We ran ωB97X-D3(BJ) on gaseous NiCpF⁺ (doublet, cation of: (cyclopentadienyl)fluoronickel) and found that its shortest centre–ligand Ni–C bond distance is 2.082 Å, its longest centre–ligand distance r_max(Ni–C) is 2.157 Å, its Ni–F distance is 1.707 Å and its angle at Ni between the Cp ring center and F is 148 °. We ran RPBE//rev-vdW-DF2 on SiOH surface species on an WSi₂(112) slab (tetragonal, Si-terminated) (remark: the same calculation in rev-vdW-DF2 missed its lab check) and found that its formation energy taking H₂O(g), SiH₄(g) and H₂(g) as reference states is -0.46 eV. We ran r2SCAN on a Zn atom (bonded to 4 O; 3.94 Å from the defect) (the lower in coupling of 2 such) at an O vacancy holding two H (charge +2; as one H on metal and a hydroxyl; the missing O was bonded to 2 In and 2 Zn; nearest metals Zn at 2.0 Å, In at 2.1 Å, In at 2.6 Å, Zn at 3.0 Å and Zn at 3.0 Å) in a-InZnO (In:Zn = 1:2) (remark: such values missed their lab check; a learned potential made the glass) and found that its C_Q(⁶⁷Zn) is 28.1 MHz and its asymmetry parameter η of the electric field gradient tensor is 0.69. We ran HSE06 on r²SCAN geometries on a Ga atom (bonded to 4 O; 3.88 Å from the defect) at interstitial H (charge -1; as a hydroxyl; nearest metals Zn at 2.5 Å, Ga at 2.5 Å, Ga at 2.6 Å, Ga at 2.8 Å and Ga at 3.2 Å) in amorphous In-Ga-Zn-O (In:Ga:Zn = 2:3:1) (remark: such values missed their lab check; a learned potential made the glass; metals trap two of the electrons, and in HSE06 such forms are almost never as stable as charge +1) and found that its ⁷¹Ga NMR quadrupolar coupling parameter C_Q is -18.3 MHz. We ran PBEsol ΔSCF on r²SCAN+rVV10 geometries on a surface Hf atom (bonded to 3 O and 4 F, and to N of the adsorbate; 2.1 Å below the adsorbate-free surface's top heavy atom) beside intact adsorbed pyridine on fluorinated (1̄11) face of monoclinic-phase HfO₂ carrying 18.3 fluorine atoms per square nanometer (surface coverage 0.76 nm⁻²) (remark: its lab check passed, but had no case like this; the surface is metastable, as it has a lower form; a bond of the surface opens; less sure for a transition metal in a compound) and found that its XPS chemical shift of Hf 4f7/2 from the substrate component is 0.84 eV. We ran transition-state theory on ωB97M-V//PBE0-D3(BJ) on the gas-phase reaction Y(vinyl)3 → YH(vinyl)2 + C2H2 (remark: not checked against measurements; the saddle lies below the separated products) and found that its log10 of the first-order rate coefficient at the high-pressure limit, in s⁻¹, at 200 °C is -4.1, its log10 of the first-order rate coefficient at the high-pressure limit, in s⁻¹, at 300 °C is -0.5 and its log10 of the first-order rate coefficient at the high-pressure limit, in s⁻¹, at 400 °C is 1.6. When the surface reaction NH₃(ads) → NH₂(ads) + H(ads) on Ru(0001) precovered with 1.9 ethylcyclopentadienyl groups per nm² (1.59 nm² surface supercell) is calculated with RPBE//rev-vdW-DF2 (remark: the clean surface's cell may differ in width), the TS energy shift, covered minus clean surface, gas-referenced is 0.33 eV. When the Al(Zr) defect in monoclinic O₂Zr (charge +1, spin 1, about C1 symmetry, nucleus: Zr with 7 O at 2.03 to 2.28 Å, 2.28 Å from the atom with the most spin) is calculated with PBEsol on HSE06 geometries (remark: a lower, rearranged state exists; the isotropic part is numerically unsure by about 3 MHz; the isotropic part lacks core polarization), the isotropic ⁹¹Zr HFCC is 6.51 MHz.